First-principles data

Na2LiInBrCl5 [P1]
functional: vdW-DF-cx
remark: doubtful: it includes the strain energy of another functional's geometry
ΔE_mix vs. R3 Na₂LiInBr₆ and R3 Na₂LiInCl₆: 1.454 meV atom⁻¹

Na2LiInBr2Cl4 [P1]
functional: HSE
remark: doubtful: it includes the strain energy of another functional's geometry
ΔE_mix vs. R3 Na₂LiInBr₆ and R3 Na₂LiInCl₆: 0.393 meV atom⁻¹